## Mg6CdZnSe8 (space group #65)
DFT (LDA) results
unit-cell parameter a: 7.645 Å
unit-cell parameter b: 21.66 Å
unit-cell edge length c: 3.812 Å